Mo growth on Mo(110) by thermal ALD with CpMo(η³-allyl)(CO)2 as the precursor and O2 followed by H2 as co-reactants, doses: 10 Pa for 2 s then 100 Pa for 10 s then 100 Pa for 10 s, with 5 s purges by a mean-field microkinetic model on RPBE//rev-vdW-DF2 (worse than guessing on published processes) (remark: this model missed its lab check; the precursor already loosens a ligand as it lands; the model has no sink for the precursor's carbon, so any that stays limits growth; saturation is unsure, as dense layers rebuild the surface; self-limited growth) => net Mo atom uptake per ALD cycle at 300 °C 1.1 atoms/nm², net Mo atom uptake per ALD cycle at 400 °C 1.4 atoms/nm²